MS0 run on ZnV2S6 (space group No. 12) (remark: doubtful) finished: density of states within about 0.2 eV of the Fermi level = 0.468 states/eV per atom
MGGAC run on Fr2TeCl6 (space group No. 225), +2.4% biaxial strain parallel to (110) finished: onset of strong absorption (10 per μm) = 3.562 eV, reflectance at 589 nm = 9.862 %, refractive index at 589 nm = 1.916, extinction coefficient at 589 nm = 0.000, refractive index at 193 nm = 1.775, extinction coefficient at 193 nm = 1.906
DFT-PBEsol run on Ag2PbTe3 (space group No. 36) finished: calculated band gap = 0.00 eV
optB88-vdW run on HfSnSe4 (space group No. 164), -1% biaxial strain parallel to (0001) finished: volume = 26.4 Å³ per atom
TM run on Pb3Cd2Se5 (space group No. 166), using the Pb3Cd2S5 cell parameters finished: calculated band gap = 0.44 eV
PET-OMat-S (machine-learned potential) run on VGe (space group No. 198) finished: energy of formation = -0.24 eV per atom
DFT-PBEsol run on B20 PtAl (space group P213), -1.6% uniaxial strain along [001] finished: volume = 14.4 Å³ per atom
HSE12s run on BaCu2Al (space group R-3m) finished: density of states within about 0.2 eV of the Fermi level = 0.485 states/eV per atom, mean Fermi velocity = 6.299 10⁵ m/s
PBEsol+DMFT run on ScNiCoGe (space group No. 216), 15 GPa finished: largest lasting moment of a d shell in the paramagnet = 0.384 μB, largest instantaneous moment of a d shell = 1.399 μB, mass enhancement of the quasiparticles = 1.515
BLYP+D3 run on Hg3SSe2 (space group P3m1), -2% uniaxial strain along [0001] finished: calculated band gap = 0.00 eV
DFT-PBEsol run on MnFe6Ge (space group No. 187), +3.6% [11-20] uniaxial strain, lateral dimensions fixed (remark: doubtful) finished: spin polarisation near the Fermi level = 14.43 %, largest spin moment on one atom = 2.700 μB, energy relative to the unstrained cell = 10.12 meV/atom, uniaxial stress, positive in tension = 7.931 GPa
DFT-PBEsol run on Sr4AgAuO6 (space group No. 63), 20 GPa (remark: doubtful: the result may have an error that comes from the set-up or the analysis) finished: mean electron mass = 0.62 electron masses
GFN1-xTB (tight binding) run on MgPb4Se5 (space group No. 166) finished: lowest optical phonon at the zone centre (negative if imaginary) = -30.48 cm⁻¹
DFT-r2SCAN run on HfPd (space group No. 129) finished: density = 13.02 g/cm³, mean distance to the nearest neighbour = 2.749 Å, lattice constant a = 3.402 Å, lattice constant c = 6.279 Å, mean distance from the Hf site to its 14 nearest neighbours = 3.098 Å
DFT-PBEsol run on Sr3WSe6 (space group No. 12) finished: reflectance at 589 nm = 21.09 %, refractive index at 589 nm = 1.769, extinction coefficient at 589 nm = 1.140, refractive index at 193 nm = 1.594, extinction coefficient at 193 nm = 1.806
HSEsol run on CdSnBi2 (space group No. 225), 6 GPa finished: calculated band gap = 0.00 eV
DFT-PBEsol run on Nb3MnSi2Sn2 (space group No. 187), using the Nb3TiSi2Sn2 cell parameters finished: density of states within about 0.4 eV of the Fermi level = 0.536 states/eV per atom, spin polarisation near the Fermi level = -1.44 %, largest spin moment on one atom = 2.140 μB
DFT-PBEsol run on Fe4InGaN2 (space group P-6m2) finished: energy of formation = -0.11 eV per atom
BEEF-vdW run on Fe3Cu (space group Pm-3m) (remark: doubtful) finished: shear modulus (Hill average) = 32.50 GPa, Young's modulus (Hill average) = 90.77 GPa, elastic constant C11 = 155.7 GPa, elastic constant C12 = 150.8 GPa, elastic constant C13 = 136.8 GPa, elastic constant C33 = 159.1 GPa
HSEsol run on Hf3VNi4 (space group P4/mmm) finished: calculated band gap = 0.00 eV
DFT-PBEsol run on La2STeH2 (space group No. 164) finished: calculated smallest direct gap = 1.663 eV
PBEsol+DMFT run on Nb2MoSe4Te2 (space group No. 156) finished: largest lasting moment of a d shell in the paramagnet = 0.299 μB, largest instantaneous moment of a d shell = 1.776 μB, mass enhancement of the quasiparticles = 1.213
DFT-HSE06 run on Heusler NbCo2Al, 2 GPa finished: net moment = 0.50 μB per atom [expt.: NbCo2Al (Fm-3m) at ambient pressure: saturation moment per atom 0.338 μB (at 4.2 or 5 K)]
DFT-PBEsol run on NbW4 (space group No. 87) finished: density of states within about 0.2 eV of the Fermi level = 0.393 states/eV per atom, shear modulus (Hill average) = 136.7 GPa, Young's modulus (Hill average) = 354.9 GPa, elastic constant C11 = 480.6 GPa, elastic constant C12 = 209.5 GPa, elastic constant C13 = 187.6 GPa
MACE-MPA-0+D3(BJ) (machine-learned potential) run on ScTaO4 (space group No. 1) finished: volume = 11.8 Å³ per atom
DFT-PBEsol run on Ti3Rh (space group No. 63) finished: lowest optical phonon at the zone centre (negative if imaginary) = 136.3 cm⁻¹
r2SCAN+rVV10 run on NiTa2Se6 (space group No. 12), 1 GPa finished: longest distance from Ni to its first shell of neighbours = 2.324 Å, change in volume = -2.687 %
HSE06+D3(BJ) run on C7H4Br2S (space group No. 11) finished: calculated smallest direct gap = 2.248 eV
HSEsol run on InSiTe3, nanosheet, in-plane εxx = εyy = +1.5% finished: ionization potential = 5.84 eV
sX-LDA run on Zr2Pt3S5Se5 (space group P3m1) finished: calculated band gap = 0.22 eV
DFT-r2SCAN run on SrScIr2Ga2 (space group No. 164) finished: density of states within about 0.2 eV of the Fermi level = 0.307 states/eV per atom, shear modulus (Hill average) = 42.80 GPa, Young's modulus (Hill average) = 110.3 GPa, elastic constant C11 = 189.1 GPa, elastic constant C12 = 91.59 GPa, elastic constant C13 = 39.54 GPa
PET-OMat-S (machine-learned potential) run on TiZrO4 (space group No. 12), under uniaxial strain of +1.5% in the [001] direction finished: energy relative to the unstrained cell = 1.464 meV/atom, uniaxial stress, positive in tension = 2.272 GPa